{"compound": "intermetallic La2Rh2Ga", "space_group": "No. 71", "method": "r²SCAN", "elastic constant (C11) [GPa]": 140, "elastic constant (C12) [GPa]": 66.5, "elastic constant (C13) [GPa]": 87.3, "elastic constant (C22) [GPa]": 144, "elastic constant (C23) [GPa]": 57.0, "elastic constant (C33) [GPa]": 136}
{"compound": "Ca3Ir", "space_group": "Cmcm", "method": "r2SCAN+rVV10", "elastic constant (C44) [GPa]": 16.5, "elastic constant (C55) [GPa]": 31.3, "elastic constant (C66) [GPa]": 24.9}
{"compound": "intermetallic Co6Ga5Al", "space_group": "No. 65", "method": "r²SCAN", "elastic constant (C11) [GPa]": 334, "elastic constant (C12) [GPa]": 64.1, "elastic constant (C13) [GPa]": 137, "elastic constant (C22) [GPa]": 335, "elastic constant (C23) [GPa]": 137, "elastic constant (C33) [GPa]": 315}
{"compound": "Y3CuSiSe7", "space_group": "No. 173", "method": "r²SCAN", "elastic constant (C11) [GPa]": 111, "elastic constant (C12) [GPa]": 37.9, "elastic constant (C13) [GPa]": 46.4, "elastic constant (C33) [GPa]": 67.0, "elastic constant (C44) [GPa]": 32.3}
{"compound": "SrAsH", "space_group": "No. 160", "method": "r²SCAN", "elastic constant (C11) [GPa]": 68.8, "elastic constant (C12) [GPa]": 23.6, "elastic constant (C13) [GPa]": 22.0, "elastic constant (C33) [GPa]": 58.0, "elastic constant (C44) [GPa]": 29.7, "elastic constant (C14) [GPa]": -9.5}
{"compound": "rhodium tin antimonide Rh4SnSb3", "space_group": "No. 6", "method": "r²SCAN", "elastic constant (C44) [GPa]": 70.0, "elastic constant (C55) [GPa]": 92.4, "elastic constant (C66) [GPa]": 94.2, "elastic constant (C15) [GPa]": 0.5, "elastic constant (C25) [GPa]": 0.3, "elastic constant (C35) [GPa]": -0.6}
{"compound": "lanthanum nickel germanide LaNi6Ge4", "space_group": "No. 187", "method": "r²SCAN", "elastic constant (C11) [GPa]": 229, "elastic constant (C12) [GPa]": 131, "elastic constant (C13) [GPa]": 108, "elastic constant (C33) [GPa]": 244, "elastic constant (C44) [GPa]": 60.0}
{"compound": "lanthanum magnesium antimonide LaMg5Sb4", "space_group": "No. 164", "method": "r2SCAN+rVV10", "elastic constant (C11) [GPa]": 75.9, "elastic constant (C12) [GPa]": 44.1, "elastic constant (C13) [GPa]": 31.2, "elastic constant (C33) [GPa]": 82.6, "elastic constant (C44) [GPa]": 23.1, "elastic constant (C14) [GPa]": 0.2}